InGaZnO4 in a low-density amorphous state at 5.53 g/cm³, In atom (neighbours O at 2.13, 2.17 and 2.17 Å; H at 2.04 Å; nearest metal Ga at 3.35 Å; 2.04 Å from the defect) with the most spin in its sphere at an O vacancy holding one H (charge 0; as H on metal; the missing O was bonded to 4 In; nearest metals In at 2.2 Å, In at 2.3 Å, In at 2.6 Å, In at 2.7 Å and Ga at 3.6 Å)
functional: LAK on r2SCAN geometries
remark: a learned potential made the glass; this form is never the stable one in HSE06
net s spin on the atom (in its PAW sphere): 0.205 electrons
net p spin on the atom (in its PAW sphere): 0.075 electrons
net d spin on the atom (in its PAW sphere): 0.003 electrons